DFT results

Q: What does r2SCAN give for ScPd2Au (Pmmn, orthorhombic)?
A: The states at the Fermi level is 0.39 per eV per atom.

Q: What does r2SCAN+rVV10 give for Tl2PbCeSe4 (P2/m, monoclinic)?
A: The nearest neighbours (Ce–Se) is 2.83 Å, the nearest neighbours (Pb–Se) is 3.04 Å and the nearest neighbours (Tl–Se) is 3.20 Å.

Task: estimate the r2SCAN result for Ca4ZrN4 (P-1).
Answer: electron density of states mass 0.47 m_e, effective density of conduction states at 300 K 8e+18 per cm³, distance to the next conduction band 0.69 eV, hole mass 3.0 m_e, hole density of states mass 3.7 m_e and effective density of valence states at 300 K 1.8e+20 per cm³

Q: What does r2SCAN+rVV10 give for C13H9AuCl3N (P-1, triclinic)?
A: The electron density of states mass is 2.8 m_e, the effective density of conduction states at 300 K is 1.2e+20 per cm³, the distance to the next conduction band is 0.03 eV, the hole mass is 17 m_e, the hole density of states mass is 13 m_e and the effective density of valence states at 300 K is 1.2e+21 per cm³.

Q: What does r2SCAN give for La5Rh2O12 (C2/m)?
A: The electrons per atom (filled shells, La 5d) is 1.1, the band centre from the valence band top (filled shells, La 5d) is -2.79 eV, the electrons per atom (filled shells, La 4f) is 0.2, the band centre from the valence band top (filled shells, La 4f) is -1.89 eV, the electrons per atom (filled shells, Rh 4d) is 6.8 and the band centre from the valence band top (filled shells, Rh 4d) is -3.78 eV.

Task: estimate the r2SCAN result for HoWO4Br (P-1, triclinic).
Answer: shear modulus 26.3 GPa, Young's modulus 68.6 GPa, Poisson ratio 0.30, density 6.61 g/cm³, hydrostatic bulk modulus 57.4 GPa and universal anisotropy index 1.4

Task: estimate the r2SCAN result for Au7Sb3 (Immm).
Answer: colour CIELAB (L*) 91, colour CIELAB (a*) 0.00, colour CIELAB (b*) 2 and colour CIELAB (C*) 2

Q: What does r2SCAN give for YNbRh2Sb2 (Pmn21, orthorhombic)?
A: The gap slope with pressure is -0.8 meV/GPa, the theoretical gap slope with log volume is 0.11 eV, the theoretical least direct gap slope with log volume is -0.97 eV and the hydrostatic bulk modulus is 129 GPa.